- amorphous gallium zinc oxide with an atomic Ga:Zn ratio of 2:1, O atom (bonded to 2 Ga and 1 Zn; 2.76 Å from the defect) at an O vacancy (charge +2; the missing O was bonded to 2 Ga and 1 Zn; nearest metals Zn at 2.6 Å, Ga at 2.9 Å, Ga at 3.0 Å, Ga at 3.1 Å and Ga at 3.2 Å): r2SCAN (remark: not checked against measurements; a learned potential made the glass; without the cell's charged background, about 0.2 eV higher per unit of positive charge; with the core hole its sign may differ) initial-state O 1s binding-energy shift (relative to its element's mean in the defect-free film) 0.20 eV, initial-state O 1s binding-energy shift (relative to the same atom without the defect) 0.36 eV
- amorphous InGaZnO4, O atom (bonded to 1 In and 2 Ga; 3.05 Å from the defect) at an O vacancy holding one H (charge -1; as H on metal; the missing O was bonded to 3 In and 1 Ga; nearest metals Ga at 2.0 Å, Ga at 2.2 Å, In at 2.3 Å, In at 2.3 Å and In at 2.9 Å): r2SCAN (remark: not checked against measurements; a learned potential made the glass; metals trap two of the electrons, and in HSE06 such forms are almost never as stable as charge +1; includes a lasting rearrangement of the glass; without the cell's charged background, about 0.2 eV higher per unit of positive charge; with the core hole its sign may differ) initial-state O 1s binding-energy shift (relative to its element's mean in the defect-free film) -0.04 eV, initial-state O 1s binding-energy shift (relative to the same atom without the defect) -0.07 eV